Simulation summary

1. TaNb2WS8 (No. 25), point defect As_S (next to 1 Nb and 2 Ta), on 1 of 16 sublattice sites: DFT-HSE06 electronic DOS in a window of about ±0.4 eV centered on the Fermi energy 0.379 states/eV per atom
2. Cu3Sn (No. 194), point defect Pb_Cu, on 1 of 18 sublattice sites: DFT-PBEsol electronic DOS in a window of about ±0.4 eV centered on the Fermi energy 0.266 states/eV per atom
3. Mg2GdAg (I4/mmm), Zn substituting for Mg, 1 in 16: DFT-PBEsol electronic DOS in a window of about ±0.4 eV centered on the Fermi energy 1.049 states/eV per atom, net spin magnetic moment per cell 0.001 μB, largest atomic spin magnetic moment 7.160 μB
4. BaPd2Al (No. 166), neutral point defect Pd_Al, supercell of 52 atoms: MS0 electronic DOS in a window of about ±0.4 eV centered on the Fermi energy 0.435 states/eV per atom
5. MgPt3 (No. 139): DFT-r2SCAN electronic DOS in a window of about ±0.4 eV centered on the Fermi energy 0.662 states/eV per atom
6. La6Ge3I5 (P-1): r2SCAN+D3(BJ)-ATM electronic DOS in a window of about ±0.4 eV centered on the Fermi energy 0.247 states/eV per atom
7. Hf2Ti2CrN4 (No. 8): DFT (LDA) electronic DOS in a window of about ±0.4 eV centered on the Fermi energy 0.427 states/eV per atom, spin polarization around the Fermi energy -13.08 %, largest atomic spin magnetic moment 0.688 μB
8. MgYAu2Zn2 (No. 164), point defect Cd_Zn, on 1 of 12 sublattice sites: DFT-PBEsol electronic DOS in a window of about ±0.4 eV centered on the Fermi energy 0.448 states/eV per atom
9. BaIrRhB2 (I-4m2), neutral H interstitial, 25-atom cell: DFT-HSE06 electronic DOS in a window of about ±0.4 eV centered on the Fermi energy 0.207 states/eV per atom
10. RhPd8 (No. 139), neutral point defect Rh_Pd (next to 10 Pd and 2 Rh), supercell of 27 atoms: DFT-PBEsol electronic DOS in a window of about ±0.4 eV centered on the Fermi energy 1.750 states/eV per atom
11. α-tin (No. 227), point defect Lu_Sn, dopant: Lu, 12.5%: r2SCAN-L electronic DOS in a window of about ±0.4 eV centered on the Fermi energy 0.669 states/eV per atom
12. delta-Pd2Al3, point defect Ir_Al (6-fold site), on 1 of 18 sublattice sites: DFT-PBEsol electronic DOS in a window of about ±0.4 eV centered on the Fermi energy 0.337 states/eV per atom
13. Ta3Nb3As2P4 (No. 44): r2SCAN+SOC electronic DOS in a window of about ±0.4 eV centered on the Fermi energy 0.188 states/eV per atom
14. HfNi2Si2 (No. 139), point defect Pb_Ni, dopant: Pb, 10%: mBEEF electronic DOS in a window of about ±0.4 eV centered on the Fermi energy 0.387 states/eV per atom
15. Mg2PdNi (P4/mmm), Cd substituting for Mg, 1 in 16: WC electronic DOS in a window of about ±0.4 eV centered on the Fermi energy 0.379 states/eV per atom
16. Sr2AgGa3Ge4 (No. 115), neutral point defect V_Ga (5-fold site), supercell of 30 atoms: DFT (LDA) electronic DOS in a window of about ±0.4 eV centered on the Fermi energy 0.363 states/eV per atom
17. Ni3InN (Pm-3m), P substituting for N, 25% P: vdW-DF-cx electronic DOS in a window of about ±0.4 eV centered on the Fermi energy 0.469 states/eV per atom
18. ε-tantalum mononitride (No. 189), point defect Cu_Ta (3-fold site), on 1 of 18 sublattice sites: OFR2 electronic DOS in a window of about ±0.4 eV centered on the Fermi energy 0.202 states/eV per atom
19. ScPd5As (P4/mmm), Si substituting for As, 1 in 4: DFT (LDA) electronic DOS in a window of about ±0.4 eV centered on the Fermi energy 0.222 states/eV per atom
20. MgTa3B8 (No. 191): HSE12s+SOC electronic DOS in a window of about ±0.4 eV centered on the Fermi energy 0.206 states/eV per atom
21. Zr5Al2Sb (No. 69), point defect Pb_Sb, on 1 of 4 sublattice sites: DFT-r2SCAN electronic DOS in a window of about ±0.4 eV centered on the Fermi energy 1.064 states/eV per atom
22. Pd8Cu2In (No. 12): r2SCAN+SOC electronic DOS in a window of about ±0.4 eV centered on the Fermi energy 0.861 states/eV per atom
23. Pd2Ge (No. 157), point defect Al_Ge (site 2 of 2), on 1 of 9 sublattice sites: DFT-r2SCAN electronic DOS in a window of about ±0.4 eV centered on the Fermi energy 0.255 states/eV per atom
24. Ni2PdSn4 (No. 1): DFT-r2SCAN electronic DOS in a window of about ±0.4 eV centered on the Fermi energy 0.402 states/eV per atom, ΔE_mix vs. C2/m Ni3Sn4 and C2/m Pd3Sn4 13.24 meV/atom